We ran r2SCAN on Pd8GaTe2 (space group Immm) and found that its σ_abs/V for a small spherical nanoparticle in water at λ = 400–700 nm is 19 μm²/μm³ and its σ_abs/V for a small spherical nanoparticle in water at λ = 700–1350 nm is 5.1 μm²/μm³.
We ran r2SCAN on SrZn2In3 (space group C2/m) and found that its σ_abs/V for a small spherical nanoparticle in water at λ = 400–700 nm is 12 μm²/μm³ and its σ_abs/V for a small spherical nanoparticle in water at λ = 700–1350 nm is 3.2 μm²/μm³.
When Ba3Pd3Al (space group Cmcm) is calculated with r2SCAN, the σ_abs/V for a small spherical nanoparticle in water at λ = 400–700 nm is 26 μm²/μm³ and the σ_abs/V for a small spherical nanoparticle in water at λ = 700–1350 nm is 7.8 μm²/μm³.
We ran r2SCAN on ordered Sr0.2Ca0.8Sn3 (space group P4/mmm) and found that its σ_abs/V for a small spherical nanoparticle in water at λ = 400–700 nm is 8.9 μm²/μm³ and its σ_abs/V for a small spherical nanoparticle in water at λ = 700–1350 nm is 1.7 μm²/μm³.
When SrMg4Sn2 (space group P42/mnm) is calculated with r2SCAN, the σ_abs/V for a small spherical nanoparticle in water at λ = 400–700 nm is 13 μm²/μm³ and the σ_abs/V for a small spherical nanoparticle in water at λ = 700–1350 nm is 4.1 μm²/μm³.
When AgIn4Bi (space group C2/m) is calculated with r2SCAN, the σ_abs/V for a small spherical nanoparticle in water at λ = 400–700 nm is 8.1 μm²/μm³ and the σ_abs/V for a small spherical nanoparticle in water at λ = 700–1350 nm is 1.9 μm²/μm³.
We ran r2SCAN on Y2Sc4Ge3O2 (space group I4/mmm) and found that its σ_abs/V for a small spherical nanoparticle in water at λ = 400–700 nm is 15 μm²/μm³ and its σ_abs/V for a small spherical nanoparticle in water at λ = 700–1350 nm is 6.4 μm²/μm³.
When MnPaGe2O8 (space group I-4m2) is calculated with r²SCAN+U, the σ_abs/V for a small spherical nanoparticle in water at λ = 400–700 nm is 2.9 μm²/μm³ and the σ_abs/V for a small spherical nanoparticle in water at λ = 700–1350 nm is 8.3 μm²/μm³.
We ran r2SCAN on VNiIr6 (space group Fmmm) and found that its σ_abs/V for a small spherical nanoparticle in water at λ = 400–700 nm is 7.4 μm²/μm³ and its σ_abs/V for a small spherical nanoparticle in water at λ = 700–1350 nm is 2.1 μm²/μm³.
We ran r2SCAN on La5B2O2N4 (space group C2/m) and found that its σ_abs/V for a small spherical nanoparticle in water at λ = 400–700 nm is 14 μm²/μm³ and its σ_abs/V for a small spherical nanoparticle in water at λ = 700–1350 nm is 21 μm²/μm³.
When BiIn2WO8 (space group Cmmm) is calculated with r2SCAN, the σ_abs/V for a small spherical nanoparticle in water at λ = 400–700 nm is 7.5 μm²/μm³ and the σ_abs/V for a small spherical nanoparticle in water at λ = 700–1350 nm is 15 μm²/μm³.
When Pd2Pt8Al (space group Immm) is calculated with r2SCAN, the σ_abs/V for a small spherical nanoparticle in water at λ = 400–700 nm is 13 μm²/μm³ and the σ_abs/V for a small spherical nanoparticle in water at λ = 700–1350 nm is 2.5 μm²/μm³.
When Sc2Cu3Ag (space group P4mm) is calculated with r2SCAN, the σ_abs/V for a small spherical nanoparticle in water at λ = 400–700 nm is 16 μm²/μm³ and the σ_abs/V for a small spherical nanoparticle in water at λ = 700–1350 nm is 7.6 μm²/μm³.
When Sr2MgIn7 (space group P-4m2) is calculated with r2SCAN, the σ_abs/V for a small spherical nanoparticle in water at λ = 400–700 nm is 11 μm²/μm³ and the σ_abs/V for a small spherical nanoparticle in water at λ = 700–1350 nm is 4.8 μm²/μm³.
When InHfSe2 (space group R3m) is calculated with r²SCAN+rVV10, the σ_abs/V for a small spherical nanoparticle in water at λ = 400–700 nm is 14 μm²/μm³ and the σ_abs/V for a small spherical nanoparticle in water at λ = 700–1350 nm is 13 μm²/μm³.
We ran r2SCAN on La2Cu4Al5 (space group Fmmm) and found that its σ_abs/V for a small spherical nanoparticle in water at λ = 400–700 nm is 14 μm²/μm³ and its σ_abs/V for a small spherical nanoparticle in water at λ = 700–1350 nm is 4.4 μm²/μm³.